RPBE on rescaled r²SCAN geometries run on PtAl in P213, free-standing 0.73 nm thick (100) film, 6 atomic layers, both faces Al/Pt-terminated and cut 0.92 Å above the next Al/Pt layer, with 4.2 O atoms/nm² adsorbed in an ordered layer on the top face (remark: not checked against measurements) finished: surface binding energy per adsorbed O atom with respect to ½ O2 (negative if favourable, not ZPE-corrected) = -2.39 eV